First-principles data

| Compound | System | Functional | Maximum F–Ta–O valence angle [°] |
|---|---|---|---|
| gaseous TaF5(thf) | name: pentafluoro(tetrahydrofuran)tantalum | ωB97X-D3(BJ) | 180 |
| gaseous TaF5(OH2)⁻ | doublet, anion of: aquapentafluorotantalum | ωB97X-D3(BJ) | 162 |
| gaseous TaF4(OtBu)⁻ | doublet, anion of: (tert-butoxo)tetrafluorotantalum | ωB97X-D3(BJ) | 116 |